Computed values

Task: estimate the r²SCAN+rVV10 result for PbSi2Ge2C5 in #160 (remark: doubtful: it includes the strain energy of another functional's geometry).
Answer: mixing enthalpy with respect to R3m PbSi4C5 and R3m PbGe4C5 17.65 meV per atom